formula & case & method & remark & energy to dissolve hexagonal La2O3 along with H2O in the host and precipitate monoclinic ZrO2 [eV per La] \\
\hline
free-standing (101) slab of tetragonal (P42/nmc) ZrO2 with 6 cation layers & indexed on a 3.6 × 3.6 × 5.2 Å cell, with 2 H2O taken up on each face, doped with 1 La for Zr and 1 interstitial H per 45 Å² cell, dopants in the middle layers & r2SCAN on r2SCAN+rVV10 geometries & not checked against measurements & 0.082 \\